ωB97X-D3(BJ) gives gaseous AlBr (name: aluminium monobromide) an Al–Br interatomic distance of 2.301 Å. PBE0-D3(BJ) gives gaseous Al(CH3)BrCl a distance from the Al center to the coordinated Br atom of 2.245 Å, a distance from the Al center to the coordinated C atom of 1.928 Å, a distance from the Al center to the coordinated Cl atom of 2.091 Å, an IAO charge on the central Al of 1.02 e and a central-atom Al net charge from Bader charge analysis of 2.32 e. ωB97X-D3(BJ) gives the transition state for gas-phase ligand exchange between TiBr4 and Al(CH3)3 to give Ti(CH3)Br3 and Al(CH3)2Br (2-step reaction in the singlet state, step 2) a r(Al–Br) for the bond made in the reaction of 2.34 Å and an Al-Br Mayer bond order (bond formed by the reaction) of 0.81. ωB97X-D3(BJ) predicts that gaseous AlBr2⁺ (singlet, cation of: aluminium dibromide) has an Al–Br distance (center to ligand) of 2.139 Å and a ∠Br–Al–Br of 180 deg. ωB97X-D3(BJ) gives the association complex formed by TaBr5 and AlCl3 in the gas phase before they exchange ligands to yield TaBr4Cl and AlBrCl2 (in the singlet electronic state) a r(Al–Br) for the bond made in the reaction of 2.50 Å and an Al-Br Mayer bond order (bond formed by the reaction) of 0.55. ωB97X-D3(BJ) gives an intermediate of the gas-phase ligand exchange MoBr4 + AlCl3 → MoBr3Cl + AlBrCl2 (triplet, with both the old and the new bonds) a r(Al–Br) for the bond made in the reaction of 2.43 Å and an Al-Br Mayer bond order (bond formed by the reaction) of 0.60.